{"compound": "monoclinic ordered GaP0.2As0.4Sb0.4", "space_group": "No. 8", "method": "r2SCAN", "formation energy [eV per atom]": -0.34}
{"compound": "Zr3Rh2PdAlIn2", "space_group": "Amm2", "method": "LDA", "remark": "doubtful: it includes the strain energy of another functional's geometry", "formation energy [eV per atom]": -0.76}
{"compound": "cubic Ce1 O1", "space_group": "No. 225", "method": "PBEsol", "formation energy [eV per atom]": -2.94}
{"compound": "trigonal Cs1 F6 Li1 Zr1", "space_group": "No. 149", "method": "PET-MAD-S 1.6 (machine-learned potential)", "formation energy [eV per atom]": -3.69}
{"compound": "trigonal Ba1 Mg2 N2 O8", "space_group": "No. 147", "method": "LDA", "formation energy [eV per atom]": -1.73}
{"compound": "Mo5B2As", "space_group": "I4/mcm", "method": "PET-OMat-S (machine-learned potential)", "formation energy [eV per atom]": -0.28}
{"compound": "Li2Ga2Se3S", "space_group": "C2", "method": "WC", "remark": "doubtful: it includes the strain energy of another functional's geometry", "formation energy [eV per atom]": -0.96}
{"compound": "cubic Al1 Ta1 Ti1 W1", "space_group": "No. 216", "method": "PET-OMat-S (machine-learned potential)", "formation energy [eV per atom]": -0.17}